DFT results

Formula & Space group & System & Method & Density of states within about 0.2 eV of the Fermi level [states/eV per atom] & Energy relative to the unstrained cell [meV/atom] & Mean in-plane stress, positive in tension [GPa] \\
\hline
hexagonal WN & P6$_3$/mmc & biaxially strained by -1.5% in the (0001) plane & PBEsol & 0.309 & 12.32 & -13.22 \\